1. MnNbOF5·4H2O (space group P21, monoclinic): r²SCAN+rVV10 density 2.79 g/cm³, energy above competing phases -6 meV/atom, cohesive energy 4.29 eV/atom; vs lab value: MnNbOF5(H2O)4 (orthorhombic): density = 2.91 g/cm³ (powder, X-ray density)
2. SiF4 (space group I-43m, cubic): r²SCAN+rVV10 density 2.40 g/cm³, energy above competing phases -3327 meV/atom, cohesive energy 5.07 eV/atom; vs lab value: density = 2.12 g/cm³ (cubic)
3. CoSc5 (space group C2/m, monoclinic): r²SCAN density 3.59 g/cm³, energy above competing phases 36 meV/atom, cohesive energy 4.21 eV/atom, states at Fermi level 0.77 per eV per atom
4. pyrite-type ZnSe2: r²SCAN+rVV10 density 6.01 g/cm³, energy above competing phases 107 meV/atom, cohesive energy 2.81 eV/atom